Simulation summary

[DLPNO-CCSD(T)/CBS//B3LYP-D4 plus ωB97M-V/SMD solvation with no outer waters] solution equilibrium Br^- + [Co(H₂O)₆]^3+ <=> [CoBr(H₂O)₅]^2+ + H₂O with water as the solvent (remark: the same calculation in ωB97M-V/SMD missed its lab check; the method's mean absolute error on like measurements is 9.5 log units; a large T1 diagnostic; a species may have a lower form): decadic logarithm of the complexation constant at 25 °C = 17.1
[HSE06-D3(BJ) on r²SCAN+rVV10 geometries] a bilayer of GaSe-type GaInS2 (S-Ga-In-S from the bottom) on SnSe2 midway between AbC AccA and AbC BaaB stacking, sites lettered from the bottom, anions in capitals, strained to a common lattice (remark: not checked against measurements): electrostatic potential offset between vacuum plateaus (top minus bottom) = -349.9 mV
[r²SCAN with half a core hole] a-InGaO (In:Ga = 1:2), O atom (neighbours Ga at 1.76 Å (which has 4 O), Ga at 1.77 Å (4 O)), pristine structure from quench run 7, 1 eV line broadening, absolute energy scale set by the measured peak of ZnO (remark: not checked against measurements; a learned potential made the glass): σ_peak (O K-edge absorption, 1st of 3 peaks) = 1.04 Mb, oxygen K-edge photoabsorption cross section at peak 2 of 3 = 1.08 Mb, O K-edge absorption cross section at the 3rd of 3 peaks = 0.46 Mb
[DD-r²SCAN] monoclinic HfO₂, W replacing Hf adjacent to interstitial H, total magnetic moment 2 μB for q = +1 and 1 μB for q = 0, metastable configuration at q = +1 (remark: one vibration describes it poorly; such values missed their lab check): Huang–Rhys factor S for relaxation in charge state +1 from the geometry of charge state 0 = 30, accepting-mode phonon energy ħΩ for charge state +1, along the +1/0 configuration coordinate = 104 meV, Huang–Rhys factor S for relaxation in charge state 0 from the geometry of charge state +1 = 28, accepting-mode phonon energy ħΩ for charge state 0, along the +1/0 configuration coordinate = 89 meV
[r²SCAN molecular dynamics] initially bare amorphous InGaZnO₄, then with 6.0 HCl per nm² added, recoil ejection of ZnCl from the surface, ZnCl given 4.814 eV along the outward surface normal as one unit, bound by 1 Zn-O and 2 Zn-Cl bonds, Zn 1.76 Å beneath the top atom, 1.16 nm² cell, T = 0 K, one MD run, leaving fragment counted as the kicked atoms and any ligands that stayed on them, without those that detached (remark: may be off, as the trajectory didn't conserve energy well; a learned potential made the glass): sphere-projected magnetic moment of the leaving fragment at 181.3 fs = 0.00 μB, sphere-projected magnetic moment of the leaving fragment at 245.8 fs = 0.00 μB
[DFT (r2SCAN)] Hf₀.₅Zr₀.₅O₂:(Ca,W) in the polar Pca2₁ phase, on 3.12% and 3.12% of cation sites respectively, zero external stress, one special quasi-random Hf₁₅Zr₁₅CaWO₆₄ cell, domain-wall-free switching with interchange of the spacer and polar layers (remark: the same calculation in r2SCAN+rVV10 missed its lab check; real films switch at far lower fields): intrinsic switching field from the maximum slope of the energy path, forward = 10.6 MV/cm, intrinsic coercive field from max. dE/dP along the path, backward switching = 8.8 MV/cm
[HISS + one-dimensional multiphonon theory with HSE06 coupling] cubic diamond (C), substitutional Cl impurity, total spin moment of 3 μB in the 0 charge state and 2 μB in the -1 charge state (remark: the spin is unsure; from an extrapolated curve; such values missed their lab check badly, and real capture can be far faster): electron trapping cross-section at 300 K, direct multiphonon mechanism, trap charge 0 before capture = 1.1e-19 cm²
[B2GP-PLYP-D3(BJ)//ωB97X-D3(BJ)] the gas-phase dissociative electron attachment e⁻ + Zr(OMe)4(NCMe) → Zr(OMe)3(NCMe)⁻ + OCH3, NCMe: acetonitrile (remark: not checked against measurements): minimum energy thermochemically required for the reaction at 0 K = 2.81 eV
[r²SCAN+rVV10] porous organosilicate glass (SiCOH) with two methyl groups to three Si (modelled as Si27C18O45H54), reaction Si-O + CH3OH → Si-OCH3 + H-O of one molecule with one Si-O bond, at one 1.61 Å bond picked for a low transition state, with the attacked Si bonded to 4 O, and the leaving O to 2 Si at an angle of 148° to the bond (remark: the glass is a bond-switching model): zero-point vibrational energy correction for the pre-reactive complex with respect to the separated molecule and glass = 0.05 eV, zero-point vibrational energy (ZPVE) correction to the saddle-point energy relative to the free molecule and the gas-free glass = -0.04 eV, ZPE-corrected minus uncorrected reaction energy (both measured from the free gas and the empty glass) = 0.06 eV
[HSE06 on r²SCAN geometries] non-crystalline In–Ga–Zn oxide with [In]:[Ga]:[Zn] = 3:1:1, O atom (bonded to 3 In at 2.06 to 2.16 Å), defect-free quenched configuration #6 (remark: such values missed their lab check; a learned potential made the glass; the sign means little, as η is near 1): nuclear quadrupole coupling constant C_Q of ¹⁷O = 4.37 MHz
[optB88-vdW on rev-vdW-DF2 geometries] bare tetragonal W2N(001), of the β-Mo2N type, ordered monolayer of the thiol C4H10S (R-SH → RS* + ½ H2, R = butyl), 5.46 molecules per nm², 1 per cell (remark: this kind of calculation missed its lab check; such changes were mostly too negative; noisy by about 0.05 eV): work-function modification Δϕ due to the coating = -0.86 eV
[r²SCAN+rVV10//rev-vdW-DF2] solid Mn(C3HF4)(CO)5 (C3HF4 has SMILES FC(F)=[C-]C(F)F), crystal of discrete molecules packed in P21/c, 4 f.u. in the primitive cell (remark: the same calculation in rev-vdW-DF2 missed its lab check on differences between like compounds): static energy of sublimation ΔE_sub, phonons and molecular vibrations excluded = 98.8 kJ mol⁻¹, enthalpy of sublimation at 298 K = 93.7 kJ mol⁻¹
[DFT (LDA)] monoclinic (P21/c) ZrO2 with uncompensated vacancies on 1.56% of the O sites, clamped to the polar phase's (001) plane at 0% biaxial strain, in its own lowest orientation, Zr32O63 cell (remark: not checked against measurements): energy referenced to the polar Pca21 film = -29.9 meV per formula unit
[hybrid DFT (HSE06)] wurtzite ZnO [P6₃mc], S replacing O adjacent to S replacing O, charge +1, spin 1/2, about Cs symmetry, nucleus: O with 4 Zn at 1.93 to 1.99 Å, 3.36 Å from the atom with the most spin, mean of 2 alike (remark: this charge is never the stable one): smallest-magnitude principal value of the ¹⁷O hyperfine tensor = -2.03 MHz, ¹⁷O principal hyperfine coupling constant (middle by magnitude) = -2.12 MHz, ¹⁷O principal hyperfine coupling constant (largest in magnitude) = -22.0 MHz, core spin-polarisation contribution to A_iso(¹⁷O) = 5.75 MHz
[DD-PBE0 on HSE06 geometries] zinc-blende GaP, Ga-on-P antisite, charge 0, spin 1, about C3v symmetry, nucleus: Ga with 4 P at 2.36 to 2.37 Å, 5.96 Å from the atom with the most spin, mean of 6 alike (remark: the ground state is unsure): spin density integrated over the atom's Voronoi cell = 0.018 electrons
[r²SCAN with HSE06 band edges] rhombohedral YOF [R-3m], interstitial Ag (remark: a lower state may be missing; the carriers may be the host's own; a charge may not be stable; a further charge may be stable): upper limit of the stable charge-state range = 3 e
[DFT (r2SCAN)] single-layer α-In₂Se₃-structured Al₂S₂Se with atomic planes S/Al/Se/Al/S from the bottom up, in a form that is polar, but stacked as AbBaC, on the polar form's lattice (remark: not checked against measurements): total-energy difference E − E(polar) = -9.68 meV per 5-atom cell
[ωB97M-V//r²SCAN+rVV10] Zr(NMe2)4 adsorbed on a free monolayer of h-BN, coverage 0.74 per nm², intact (remark: not checked against measurements): E_ads (negative for stable adsorption) = -0.84 eV
[HSE06 on r²SCAN geometries] a-InGaO (In:Ga = 1:1), O atom (neighbours In at 2.04 Å (which has 5 O), In at 2.06 Å (6 O), In at 2.10 Å (5 O); 2.69 Å from the defect) at an O vacancy (charge 0; the missing O was bonded to 3 In and 1 Ga; nearest metals In at 1.7 Å, Ga at 1.8 Å, In at 2.2 Å, In at 2.6 Å and Ga at 3.0 Å) (remark: such values missed their lab check; a learned potential made the glass): nuclear quadrupole coupling constant C_Q of ¹⁷O = 4.71 MHz, quadrupole asymmetry parameter η = 0.38
[DFT (r2SCAN)] Sb_Si in the vicinity of the Si₄O₅N₂/Si(001) interface, 1.2 Å into the amorphous Si4O5N2 from interface 2, at a site bonded to 1 N + 3 O, Fermi level at the VBM of Si, against rhombohedral Sb and Si (remark: one site in one model; not checked against measurements): ΔH_f (q = -1) = 5.67 eV
[DFT-PBEsol] Mg diffusion along the coincidence interface of Cu(111) with C-terminated 3C-SiC(-1-1-1), 13:9 heterointerface supercell, azimuthal angle 13.9°, misfit strain of -1.4% and -1.4% accommodated in SiC (remark: the same calculation in r2SCAN missed its lab check; an idealized interface): Mg–V pair migration energy along [-101] (Cu sites) = 1.02 eV, Mg–V pair migration energy along [1-21] (Cu sites) = 1.02 eV
[r²SCAN ΔSCF on r²SCAN+rVV10 geometries] bare (001) surface of monoclinic ZrO₂, C atom (in C5H7O2; bonded to H and 2 C) of reacted acetylacetone (enol) (split into C5H7O2 (on Zr) and H (on O)), coverage = 0.93/nm2 (remark: its lab check passed, but had no case like this; the surface is metastable, as it has a lower form; other products may be lower): binding energy E_b of the carbon 1s level with respect to the vacuum level of the surface without adsorbates (calibrated to one measured line) = 290.31 eV
[r²SCAN+rVV10] polar orthorhombic (Pca21) ZrO2 with N on 3.12% of the anion sites and compensating vacancies on 1.56% of the O sites, (111) film at 0% biaxial strain, Zr32O61N2 cell, uniform polarization reversal through the tetragonal structure: cell volume per cation at the saddle point = 33.95 Å3, calculated E_gap (at the transition state) = 3.8 eV
[LAK on r²SCAN geometries] a-InZnO (In:Zn = 2:1), In atom (bonded to 5 O; to 6 O without the defect; 2.92 Å from the defect) at interstitial H (charge -1; as a hydroxyl; nearest metals Zn at 2.5 Å, In at 2.6 Å, In at 2.6 Å, Zn at 2.7 Å and In at 2.9 Å) (remark: such values missed their lab check, which had only other elements; a learned potential made the glass; it may ionize in a larger cell; metals trap two of the electrons, and in HSE06 such forms are almost never as stable as charge +1; includes a lasting rearrangement of the glass): ¹¹⁵In quadrupolar coupling constant C_Q = 268 MHz